{"compound": "initially clean Si(100)-p(2×2) with buckled dimers after adsorption of 6.8 F atoms per nm²", "system": "A = 1.18 nm² per surface cell", "method": "HSE06//r2SCAN+rVV10", "remark": "r2SCAN+rVV10 missed its lab check on level shifts", "vacuum potential energy step change from the unmodified surface, relative to the deep-slab potential [eV]": 1.34}
{"compound": "Zn-Hf co-doped wurtzite AlN with 8.33% Zn and 8.33% Hf on the cation sites", "system": "(0001) film, equibiaxial strain +1%, one SQS realization, cell contents Al40Zn4Hf4N48", "method": "r2SCAN+rVV10", "remark": "not checked against measurements", "stiffened longitudinal acoustic velocity along c [km s⁻¹]": 8.82}
{"compound": "near-interfacial V_O defect with one N atom added, a-Al2O3 on a-InGaZnO4", "system": "1.2 Å into the a-Al2O3 from interface 1", "method": "HSE06", "remark": "one site in one model", "total spin moment in charge state -1 [μ_B]": 0.00, "closest-neighbor bond length of the N atom, to Al, charge state -1 [Å]": 1.761, "intrinsic atomic orbital charge, N atom, q = -1 [e]": -1.11}
{"compound": "TiN(100) (clean surface)", "system": "reaction [C4H9O3P]H* + Hf(NMe2)4 → [C4H9O3P]Hf(NMe2)3* + HNMe2 (Hf(NMe2)4 = tetrakis(dimethylamido)hafnium) at a full inhibitor layer of butylphosphonic acid (bound by BuPO3H2 → PC4H10O3* + ½ H2; 5.6 per nm²), less one molecule per cell,, 1.78 nm² periodic slab, gas held at 10 Pa", "method": "transition-state theory on rev-vdW-DF2//r2SCAN+rVV10", "remark": "not checked against measurements; an unconfirmed saddle; with estimated vibrations", "Arrhenius activation energy referenced to the adsorbed state at 250 °C [eV]": 1.90, "log10 k_fwd (k_fwd in s⁻¹, adsorbed reactant) at 250 °C": -10.5, "log10 of the reverse rate constant in s⁻¹ at 250 °C": 12.9, "log10 of the fraction of impinging molecules that react at 250 °C": -25.8}
{"compound": "amorphous InGaZnO4 of low density (4.75 g/cm³)", "system": "O atom (of a hydroxyl; neighbours Zn at 1.91 Å (which has 3 O), Ga at 1.95 Å (4 O); H at 0.972 Å; 0.97 Å from the defect) at interstitial H (charge +1; as a hydroxyl; nearest metals Zn at 2.4 Å, Ga at 2.5 Å, Zn at 2.7 Å, Zn at 3.3 Å and Zn at 3.3 Å)", "method": "r²SCAN", "remark": "not checked against measurements; a learned potential made the glass; includes a lasting rearrangement of the glass; without the cell's charged background, about 0.2 eV higher per unit of positive charge; with the core hole its sign may differ", "initial-state O 1s core-level shift (CLS) from the mean O binding energy in the defect-free film [eV]": 1.19, "initial-state chemical shift of the O 1s XPS binding energy from the same atom's defect-free value [eV]": 1.30}
{"compound": "SnH2⁻ formation by electron attachment to gas-phase SnH2Br with loss of a neutral bromine atom", "method": "CCSD(T)//ωB97X-D3(BJ)", "remark": "not checked against measurements", "thermodynamic threshold (T = 0 K) [eV]": 1.07}
{"compound": "bare AlN(10-10)", "system": "surface Al atom (bonded to 3 N and H; 0.1 Å below the adsorbate-free surface's top heavy atom) beside reacted SiHMe3 (split into C2H7Si (on Al and N) and CH3 (on Al)), coverage 1.08 per nm²", "method": "PBEsol ΔSCF on r2SCAN+rVV10 geometries", "remark": "its lab check passed, but had no case like this; its calibration, in a metal, may not carry over; other products may be lower", "Al 2p3/2 binding energy (referenced to the vacuum level of the adsorbate-free surface, calibrated to one measured line) [eV]": 77.85}
{"compound": "amorphous SiO2 with 4.1 OH/nm²", "system": "(cyclopentadienyl)trimethoxohafnium adsorbed on a full inhibitor layer of (dimethylamino)trimethylsilane (bound by SiMe3(NMe2) + H* → SiC3H9* + C2H7N; 2.8 per nm²), less one molecule per cell,, slab cell with a surface area of 1.45 nm²", "method": "ωB97M-V//r2SCAN+rVV10", "remark": "not checked against measurements; one patch of a glass that a learned potential made; the slab has a lower form", "ΔE_ads for the molecularly adsorbed state (negative = stable) [eV]": -0.85}
{"compound": "bare Ru(0001)", "system": "reaction HfCl4 → HfCl3* + Cl* at a full inhibitor layer of methanesulfonic acid (bound by MeSO3H → CH3SO3* + ½ H2; 5.7 per nm²), less one molecule per cell,, 1.57 nm² cell", "method": "r2SCAN+rVV10", "remark": "not checked against measurements; a lower path may exist; from a constrained structure, not a true saddle; includes a rearrangement of the surface; the inhibitors move aside, over an unknown barrier; the top may be a constrained point on the way into the layer", "apparent barrier (transition state vs. separated reactants) [eV]": -0.26, "inhibitor-induced shift in transition-state energy (inhibited minus uninhibited surface, each at its best site) [eV]": 2.55}
{"compound": "calcium silicide CaSi", "space_group": "Cmcm, No. 63", "system": "Va_Si center", "method": "LAK + defect scattering theory", "remark": "not checked against measurements", "Δρ_0,avg/c in the dilute limit [μΩ cm per at.%]": 72.4}
{"compound": "zinc-blende InAs", "space_group": "F-43m", "system": "Sn on In's site", "method": "DD-RSH-CAM", "remark": "this method missed its lab check", "highest stable defect charge state [e]": 1, "lowest stable charge state [e]": 0.00}
{"compound": "tetragonal PbTiO3", "system": "Mo_i center", "method": "DD-RSH-CAM", "remark": "a lower state may be missing; less sure for a partly filled d or f shell; this method missed its lab check", "transition level ε(+5/+4) measured from the VBM [eV]": 1.06, "transition level ε(+5/+4) measured down from the CBM [eV]": 2.82, "transition level ε(+4/+2) measured from the VBM [eV]": 1.97, "transition level ε(+4/+2) measured down from the CBM [eV]": 1.91}